First-principles data

## ordered Ga0.6Al0.4P0.8Sb0.2 [No. 44]
MN15 results
calculated lowest direct bandgap: 2.913 eV

## Sc4Bi3Se [No. 221], 50% unlike-species pairs, Immm ordering
GGA-PBEsol results
formation enthalpy: -0.9 eV atom⁻¹

## MgAg2ZrSe4 [I-4], +3.6% biaxial strain in the (001) plane
AM05 results
calculated VBM–CBM gap: 1.5 eV

## germanium [No. 206]
Tersoff (force field) results
lowest q = 0 optical phonon frequency ν_opt (minus sign if imaginary): 112.5 cm-1

## Mg2Cu3SbO6 [R-3c], -2.4% biaxial strain in the (10-10) plane
AM05 results
calculated lowest direct bandgap: 1.347 eV

## CClAs [I4mm]
HSE06+D3 results
volume: 37 Å³ per atom

## C2Cl4N3Sb [No. 63]
rVV10 results
remark: without LO-TO splitting
highest phonon wavenumber at q = 0 (without LO–TO splitting): 1476 cm-1

## In3GaAl2N6 [No. 1]
PET-MAD-S 1.6 (machine-learned potential) results
incompressibility: 167 GPa

## CsYbO2 [No. 166]
DD-RSH-CAM results
remark: 4f levels left out
calculated VBM–CBM gap: 5.0 eV

## C18H19I2FeN6O3S2 [Cc]
rVV10 results
remark: doubtful: the run may have ended in a false, metastable or unconverged electronic or spin state
net spin moment: 0.1 μ_B/atom

## M'-lutetium orthotantalate, -2% equibiaxial strain in (100)
HSEsol results
calculated lowest direct bandgap: 5.787 eV

## HgVF5 [No. 15]
r²SCAN results
maximum local spin moment: 1.840 μ_B

## C4H6N6S3 [No. 15]
mBEEF results
directionally averaged hole effective mass (harmonic mean): 2.266 m_0

## AlSiTaO6 [No. 102]
GGA-PBEsol results
m_e*: 0.91 m_0

## BiSb5Te9 [P3m1]
r²SCAN+D3(BJ) results
volume: 33 Å³ per atom

## L12 Ni3Fe
MN12-SX results
calculated VBM–CBM gap: 0.0 eV

## In4Al2P3As3 [P3m1]
LDA (VWN) results
calculated lowest direct bandgap: 0.352 eV

## C4H6As10 [No. 14]
r²SCAN+D3(BJ) results
volume: 17 Å³ per atom

## IrRu4Ag3 [No. 156]
PET-OMat-S (machine-learned potential) results
lowest q = 0 optical phonon frequency ν_opt (minus sign if imaginary): 30.72 cm-1

## Ir4HgGa3 [No. 123], lattice fixed to that of Ir4ZnGa3
r²SCAN results
average nearest-neighbor distance: 2.588 angstrom
mean Hg-site bond distance (CN = 8): 2.669 angstrom

## SrPtCuZn [R3m]
r²SCAN results
elastic stiffness c13: 24.31 GPa
elastic stiffness c33: 97.06 GPa
elastic stiffness c44: 14.94 GPa
VRH Poisson's ratio: 0.315
polycrystalline longitudinal sound velocity: 3.582 km s⁻¹
isotropic aggregate V_S: 1.861 km s⁻¹

## YGaN2 [P3m1]
AM05 results
formation enthalpy: -1.0 eV atom⁻¹

## BeGa2Te4 [I-4], +2% biaxial strain in the (001) plane, other dimensions held
DFT-LDA results
remark: doubtful
m_e*: 0.25 m_0

## Ba2PdF6 [No. 139]
GGA-PBEsol results
remark: doubtful: a missing or small moment may come from starting with too little spin, or none
near-Fermi-level density of states (DOS, window half-width ≈ 0.2 eV): 0.156 states/eV per atom